DFT-r2SCAN gives La<sub>2</sub>PtZnN (space group No. 123) a density of 8.852 g/cm³, a mean distance to the nearest neighbour of 2.461 Å, a lattice constant a of 5.119 Å, a lattice constant c of 3.954 Å and a mean distance from the Zn site to its 2 nearest neighbours of 1.977 Å.
DFT-PBEsol predicts that ordered BaHf<sub>0.5</sub>Zr<sub>0.5</sub>SiO<sub>5</sub> (space group No. 2) (remark: doubtful) has a density of 5.574 g/cm³, a lattice constant a of 5.830 Å, a lattice constant c of 7.542 Å and a mean distance from Hf to its 6 nearest neighbours of 2.088 Å.
DFT-r2SCAN gives SiO<sub>2</sub> (space group No. 12) a density of 4.080 g/cm³, a mean distance to the nearest neighbour of 1.767 Å, a lattice constant a of 12.87 Å, a lattice constant b of 2.670 Å, a lattice constant c of 4.275 Å and a β of the conventional cell of 92.49 °. Experimentally, SiO2 (phase not stated) has a density of 2.66 g/cm³ (specific gravity).
DFT-PBEsol predicts that Ta3As5 (space group Cmcm) has a density of 10.30 g/cm³, a mean distance to the nearest neighbour of 2.549 Å, a lattice constant a of 5.059 Å, a lattice constant b of 11.06 Å, a lattice constant c of 10.57 Å and a mean distance from the As site to its first shell of neighbours of 2.604 Å.
DFT-r2SCAN predicts that ordered KCaAs<sub>0.5</sub>P<sub>0.5</sub> (space group No. 115) has a density of 2.298 g/cm³, a mean distance to the nearest neighbour of 3.130 Å, a lattice constant a of 5.130 Å, a lattice constant c of 7.258 Å and a mean distance from the Ca site to its 10 nearest neighbours of 3.433 Å.
DFT-r2SCAN predicts that Tl2AsPF8 (space group C2) has a density of 5.016 g/cm³, a mean distance to the nearest neighbour of 1.936 Å, a lattice constant a of 11.71 Å, a lattice constant b of 4.701 Å, a β of the conventional cell of 103.6 ° and a mean distance from As to its 4 nearest neighbours of 1.842 Å.
r²SCAN+D3(BJ) gives Ge<sub>3</sub>S<sub>5</sub>Se (space group No. 8) a density of 4.158 g/cm³, a mean distance to the nearest neighbour of 2.410 Å, a lattice constant a of 13.29 Å, a lattice constant b of 3.442 Å, a lattice constant c of 8.408 Å and a β of the conventional cell of 108.4 °.
DFT-r2SCAN predicts that LuYTa2O8 (space group P2) has a density of 8.638 g/cm³, a mean distance to the nearest neighbour of 1.970 Å, a lattice constant a of 5.085 Å, a lattice constant b of 5.441 Å, a lattice constant c of 5.269 Å and a β of the conventional cell of 96.27 °.
DFT-r2SCAN gives bixbyite In<sub>2</sub>O<sub>3</sub> (space group No. 206) (+1.2% biaxial strain parallel to (001)) a density of 6.956 g/cm³, a mean distance to the nearest neighbour of 2.148 Å, a shortest distance from In to its first shell of neighbours of 2.143 Å, a longest distance from In to its first shell of neighbours of 2.238 Å and a strain normal to the (001) plane of -1.206 %. When unstrained In2O3 (D5_3, Ia-3) is measured, the density is 7.179 g/cm³.
DFT-r2SCAN gives SrZnInGe<sub>2</sub> (space group No. 44) a density of 5.961 g/cm³, a mean distance to the nearest neighbour of 2.715 Å, a lattice constant a of 4.352 Å, a lattice constant b of 4.962 Å, a lattice constant c of 10.65 Å and a mean distance from the Ge site to its first shell of neighbours of 2.731 Å.
DFT-r2SCAN predicts that BaY (space group Cmmm) has a density of 4.343 g/cm³, a mean distance to the nearest neighbour of 3.773 Å, a lattice constant a of 4.309 Å, a lattice constant b of 6.196 Å, a lattice constant c of 6.481 Å and a mean distance from the Y site to its 8 nearest neighbours of 3.832 Å.
DFT-r2SCAN gives LaTiPt<sub>2</sub>Ga (space group No. 119) a density of 10.76 g/cm³, a mean distance to the nearest neighbour of 2.723 Å, a lattice constant a of 4.122 Å, a lattice constant c of 11.75 Å and a mean distance from the Pt site to its 5 nearest neighbours of 2.621 Å.
DFT-r2SCAN predicts that PbSi<sub>7</sub>C<sub>2</sub>Ge<sub>6</sub> (space group No. 44) has a density of 4.737 g/cm³, a mean distance to the nearest neighbour of 2.197 Å, a lattice constant a of 7.381 Å, a lattice constant b of 7.574 Å, a lattice constant c of 10.83 Å and a mean distance from the Pb site to its 4 nearest neighbours of 2.624 Å.
DFT-r2SCAN gives Sc<sub>3</sub>Sb<sub>2</sub>Te (space group No. 164) a density of 5.486 g/cm³, a mean distance to the nearest neighbour of 2.916 Å, a lattice constant a of 4.163 Å, a lattice constant c of 10.20 Å and a mean distance from the Sc site to its 6 nearest neighbours of 2.945 Å.
DFT-r2SCAN predicts that ordered MgS<sub>0.25</sub>Se<sub>0.75</sub> (space group No. 221) (ε_[110] = +0.8%, uniaxial) has a density of 3.844 g/cm³, a mean distance to the nearest neighbour of 2.695 Å, a shortest distance from Mg to its first shell of neighbours of 2.695 Å, a longest distance from Mg to its first shell of neighbours of 2.709 Å and a mean transverse strain of -0.169 %.
DFT-HSE06 predicts that Cs<sub>2</sub>NaAsF<sub>6</sub> (space group No. 225) has a density of 4.427 g/cm³, a mean distance to the nearest neighbour of 2.321 Å, a lattice constant a of 8.949 Å and a mean distance from the Na site to its 6 nearest neighbours of 2.408 Å.